Calculated properties

compound; system; method; remark; initial-state Ti 2p XPS shift produced by the defect at a single atomic site 1.9 Å from its center [eV]; initial-state Hf 4f XPS shift produced by the defect at a single atomic site 1.9 Å from its center [eV]; initial-state Hf 4f XPS shift produced by the defect at a single atomic site 2.1 Å from its center [eV]; defect-induced O 1s XPS binding energy shift in the initial-state approximation for the one atom of the lower-valued of 2 types located 2.7 Å from the center of the defect [eV]; initial-state contribution to the defect-induced O 1s binding-energy shift ΔEB of an individual atom 2.7 Å from the defect center (algebraically higher of 2 distinct shifts at that distance) [eV]; initial-state N 1s XPS shift produced by the defect at a single atomic site 2.8 Å from its center [eV]
TiN(001)/m-HfO2(010)/TiN(001) stack; "N on O's site (2.1 Å into the monoclinic HfO2(010) from the electrode's outer plane; nearest its centre are N at 0.0 Å, Ti at 1.9 Å and Hf at 1.9 Å) in a stack"; PBEsol on r²SCAN geometries; "atoms' shifts narrowly missed their lab check; one small model of the interface; the stack has a lower, rebuilt form; includes a wider rearrangement of the stack; atoms move off their sites"; 0.09; -0.46; -0.22; -0.75; -0.34; 0.00